1. orthorhombic Fe3NiB2 (110) (Fmm2), t_film = 3.5 Å: LDA computed band gap E_g 0.0 eV